Calculated properties

The (10-11) surface plane of Ni4Ga3Si (nickel gallium silicide) in R3, rhombohedral (no spin) was studied in r2SCAN, where its specific surface energy equals 1.50 J m⁻².

Within r2SCAN, the As1 Cd1 Ge1 P1 Sn1(1 -1 1) surface in P1, triclinic is found to have a specific surface energy of 0.67 J m⁻².

Within r2SCAN, NiRuF6 in R-3 is found to have a largest atom-resolved magnetic moment of 1.68 Bohr magnetons and a saturation magnetic polarisation J_s of 0.00 T.

Within r2SCAN, the (100) surface of Na7Tl in Fm-3m is found to have a specific surface energy of 0.26 J m⁻².

Within r2SCAN, F6 O1 Sr4 in P4_2/nmc, tetragonal is found to have a G of 30 GPa and a Young's modulus E of 79 GPa.

V3MoO6 (vanadium molybdenum oxide) in R3, rhombohedral was studied in HSE06, on the structure from r2SCAN+U+rVV10, where its ε_∞ equals 6.60.

The (1 1 6) surface plane of Pt2In intermetallic in I4_1/amd, tetragonal was studied in r2SCAN, where its work function Φ equals 4.77 eV.

The (2 0 1) surface plane of Y4C5 (yttrium carbide) in Pbam, orthorhombic was studied in r2SCAN+rVV10, where its specific surface energy equals 1.23 J m⁻².

Within r2SCAN, the (1 1 1) surface plane of Na2Pt3Al9 intermetallic in Cmcm, orthorhombic is found to have a specific surface energy of 1.21 J m⁻².

Within the Boltzmann equation for a metal (on r2SCAN's electron-phonon coupling, with PBEsol's spin-orbit correction), VIr3 in Pm-3m is found to have a r2SCAN electron mean free path at 300 K, including any spin-orbit correction of 9.7 nm, a ρ_ph(300 K) from r2SCAN with any SOC correction of 12.78 μΩ·cm, a r2SCAN square-wire resistivity ρ (w = 8 nm, T = 300 K, any SOC correction included) of 27.1 μΩ·cm, an electron Drude lifetime τ_D at T = 300 K from r2SCAN, with spin–orbit correction if any of 13.7 fs, a resistivity anisotropy ρ_max/ρ_min (r2SCAN, with any spin-orbit correction) of 1.00 and a phonon-limited resistivity at 300 K along the most conductive direction (r2SCAN, with any spin-orbit correction) of 12.78 μΩ·cm.

Within r2SCAN+rVV10, Hf2ZrO in Cc is found to have a crystallographic density D_x of 11.16 g cm⁻³, an energy relative to the most stable decomposition products of 5 meV per atom, an energy of cohesion of 7.07 eV/atom and an electronic DOS g(E_F) of 0.27 per eV per atom.

Within r2SCAN, MoRu8 intermetallic in I4/mmm, tetragonal is found to have a r2SCAN square-wire resistivity ρ (w = 8 nm, T = 300 K, any SOC correction included) of 31.2 μΩ·cm, an electron Drude lifetime τ_D at T = 300 K from r2SCAN, with spin–orbit correction if any of 4.0 fs, a phonon-limited resistivity at 77 K from the Ziman formula (r2SCAN, including any spin-orbit correction) of 3.88 μΩ·cm, a ħω_p (r2SCAN, incl. any SOC correction) of 6.92 eV, a temperature coefficient of the phonon-limited resistivity at 300 K (r2SCAN, with any spin-orbit correction) of 0.361 % per K and a resistivity anisotropy ρ_max/ρ_min (r2SCAN, with any spin-orbit correction) of 1.08.

Within r2SCAN, HgCd4O5 (mercury cadmium oxide) in I4/m, tetragonal is found to have a calculated band gap E_g of 0.00 eV.

The (01-11) surface plane of TiTaN (titanium tantalum nitride) in P3m1, trigonal was studied in r2SCAN, where its specific surface energy equals 2.24 J m⁻².

Within r2SCAN+rVV10, Ag2Ga2SeS3 in C2 is found to have a calculated band gap E_g of 1.39 eV.

O7 P2 V1 in C2/c, monoclinic was studied in r2SCAN+U (remark: without scattering by spins), where its lattice thermal conductivity along the a axis at 600 K from the Boltzmann transport equation with r2SCAN+U equals 3.68 W m-1 K-1, its b-axis lattice thermal conductivity κ_l at T = 600 K from Boltzmann transport theory at the r²SCAN+U level equals 3.63 W m-1 K-1, its phonon thermal conductivity in the c direction at 600 K from the BTE with r2SCAN+U force constants equals 3.91 W m-1 K-1, its lattice thermal conductivity along the most conductive direction at 600 K (BTE, r2SCAN+U) equals 4.57 W m-1 K-1 and its average κ_L at 600 K without isotope scattering (r2SCAN+U, phonon BTE) equals 3.93 W m-1 K-1.